Computed values

r2SCAN ΔSCF on r2SCAN+rVV10 geometries predicts that a surface W atom (bonded to 10 W, and to O and Mo of the adsorbate; level with the adsorbate-free surface's top heavy atom; one of 3 alike) beside the adsorbed product of the step MoO2Cl* → MoO2* + Cl* (earlier: MoO2Cl2 dissociates at its bond to Cl) on bare W(110) (coverage 0.88 per nm²) (remark: its lab check passed, but had no case like this; the product may have lower forms) has a W 4f7/2 core-electron binding energy (CEBE) from EF on a scale anchored to one measured line of 31.25 eV, a XPS chemical shift of W 4f7/2 from the substrate component of -0.14 eV, an initial-state W 4f7/2 chemical shift referenced to the substrate signal of -0.12 eV and a final-state contribution to the W 4f7/2 core-level shift relative to the substrate peak of -0.02 eV.